[hybrid DFT (HSE06)] Ti5SnGa2O2 (Amm2): E_f = -1.18 eV/atom
[DFT (PBEsol)] TaRu2 (P6422): E_f = -0.01 eV/atom
[SCAN+rVV10] YAg2Pb2 (I4/mmm): E_f = -0.19 eV/atom
[PET-OMat-S (machine-learned potential)] Ni3Zn2PtCu9 (Cm): E_f = -0.08 eV/atom
[DFT (PBEsol)] ZrWSn2S8 (C2/m): E_f = -0.70 eV/atom
[hybrid DFT (HSE06)] Sr2TiNbO6 (Fm-3m) (remark: doubtful: it includes the strain energy of another functional's geometry): E_f = -3.14 eV/atom
[SevenNet-0 (machine-learned potential)] LaAsSb (P4/nmm): E_f = -0.96 eV/atom
[DFT (PBEsol)] ordered Ba0.25Sr0.5Ca0.25MgCoGe2 (I4/mmm): E_f = -0.24 eV/atom
[DFT (PBEsol)] FeSnAl (I4mm): E_f = -0.02 eV/atom
[vdW-DF3-opt1] ZnIn5 (Cmmm) (remark: doubtful: it includes the strain energy of another functional's geometry): E_f = 0.06 eV/atom
[PET-MAD-S 1.6+D3(BJ) (machine-learned potential)] La2S2HF (P-6m2): E_f = -2.71 eV/atom
[BEEF-vdW] Sc2LiGa2 (P4/mbm): E_f = -0.44 eV/atom
[mBEEF] ordered BaMg0.5Zn0.5As2 (I-4m2): E_f = -0.88 eV/atom
[DFT (LDA)] SrCaAu2Sn2 (P-3m1) (remark: doubtful: it includes the strain energy of another functional's geometry): E_f = -0.77 eV/atom
[MACE-MPA-0 (machine-learned potential)] Ti4CrS4 (I4/m): E_f = -1.20 eV/atom
[r2SCAN+rVV10] Al2Bi2Se5 (P-3m1): E_f = -0.51 eV/atom
[MACE-MPA-0 (machine-learned potential)] CaCuFeP2 (I-4m2) (remark: not the ground state): E_f = -0.62 eV/atom
[DFT (PBEsol)] MgTaPtAu (P4mm): E_f = -0.51 eV/atom
[DFT (r2SCAN)] Pb2Hg5SeTe6 (R3m) (remark: doubtful: it includes the strain energy of another functional's geometry): E_f = -0.17 eV/atom
[SevenNet-0 (machine-learned potential)] ordered Cs2.5K0.5P (P-6m2): E_f = -0.19 eV/atom
[DFT (r2SCAN)] B2 CoFe (Pm-3m): E_f = -0.24 eV/atom
[hybrid DFT (HSE06)] ordered CaIn1.5Ga0.5B2O7 (R3) (remark: doubtful: it includes the strain energy of another functional's geometry): E_f = -2.33 eV/atom
[hybrid DFT (HSE06)] MgAg2Zn6 (C2/m) (remark: doubtful: it includes the strain energy of another functional's geometry): E_f = -0.01 eV/atom
[hybrid DFT (HSE06)] SnAg3Au3In5 (P3m1): E_f = -0.06 eV/atom